Computed values

[Ge(OH)3(H2O)2]⁺(aq), trigonal bipyramidal, singlet by ωB97M-V/SMD//B3LYP-D4 with no outer waters → intrinsic atomic orbital charge on Ge 1.78 e, mean intrinsic atomic orbital charge per hydroxide ligand -0.44 e, mean intrinsic atomic orbital charge per water ligand 0.26 e, intrinsic atomic orbital charge on the most positive H 0.460 e
amorphous InGaZnO4, In atom (bonded to 5 O; 2.90 Å from the defect) at an O vacancy holding two H (charge +2; as one H on metal and a hydroxyl; the missing O was bonded to 1 In, 1 Ga and 1 Zn; nearest metals Zn at 1.9 Å, Ga at 2.0 Å, In at 2.5 Å, Ga at 2.7 Å and Ga at 3.1 Å) by HSE06 on r2SCAN geometries (remark: such values missed their lab check, which had only other elements; a learned potential made the glass; the sign means little, as η is near 1) → quadrupole coupling C_Q of ¹¹⁵In -202 MHz
surface-bound Al(CH3CH(CH2)CH3)2(Me-amd) on CoAl(110) terminated by both aluminum and cobalt atoms, Me-amd: N,N'-dimethylacetamidinate by detailed balance with unit sticking on r2SCAN+rVV10//rev-vdW-DF2 (remark: the same calculation in rev-vdW-DF2 missed its lab check on binding energies; the program warned about an electronic state; the slab's lower magnetic state isn't used) → log10 of the desorption rate constant in s⁻¹ (200 °C) -4.0, log10 of the desorption rate constant in s⁻¹ (300 °C) 0.5, log10 of the desorption rate constant in s⁻¹ (400 °C) 3.6
zinc-blende GaP (F-43m), Mo on Ga's site, charge +1, 2 unpaired electrons, no free-carrier scattering by PBEsol (partly with r2SCAN force constants) + T-matrix and Boltzmann transport (remark: the same calculation in r2SCAN missed its lab check on dopants that give free carriers; the defect's scattering is probably a little low; leaves out scattering by the defect's spin or reorientation; from a small supercell, whose images affect the defect strongly) → threshold defect concentration (lowering the lattice thermal conductivity at 300 K by 10%) 9.8e+18 cm⁻³, threshold defect concentration (lowering the lattice thermal conductivity at 300 K by 50%) 1.4e+20 cm⁻³